Computed values

formula	symmetry	case	functional	remark	result	experiment
Cu3AsP2Cl2	Fmm2	at 3 GPa	PET-OMAD-S (machine-learned potential)	-	cell volume per atom 18.0 A^3/atom	-
SnSi5C6	R3	(0001)-plane biaxial strain: +0.8%	PBE+D3(BJ)	-	effective mass of electrons 0.37 m_0	-
ordered Nb0.5Ta0.5W	P4/mmm	-	PBEsol	-	bulk elastic modulus 259 GPa	-
Ir3NiSi8	R-3m	-	PET-OMat-S (machine-learned potential)	-	ΔHf -0.46 eV atom⁻¹	-
TiCr4C5	R-3m	-	PET-OMat-S (machine-learned potential)	without LO-TO splitting	highest optical phonon frequency at Γ 702 1/cm	-
SrCaSn2O6	Fm-3m	-	rigid-ion Morse (force field)	-	bulk elastic modulus 157 GPa	-
ordered In0.5Al0.5N	P3m1	P = 1.5 GPa	GW (G₀W₀@PBE)	-	computed smallest valence-to-conduction band gap at the same k-point 1.757 eV	In0.5Al0.5N (alloy, wurtzite, P63mc): optical gap 2.56 eV (film, sputtered on sapphire, degenerate n-type 10^20-10^21 cm-3, Burstein-Moss shifted)
ordered Sn0.5Ge0.5	R3m	(0001)-plane biaxial strain: -1.6%	GFN1-xTB (tight binding)	-	strain energy 4.125 meV per atom; average in-plane stress (tensile positive) -1.483 GPa	-